DFT results

orthorhombic NaLiMg₂F₆ [Amm2] / LDA / mean electron mass 0.57 m_e
tetragonal BaNbMnBi₂ [I-4m2] / GGA-PBEsol / density of states within about 0.2 eV of the Fermi level 0.546 states/eV per atom / spin polarisation near the Fermi level -39.74 % / largest spin moment on one atom 3.084 μB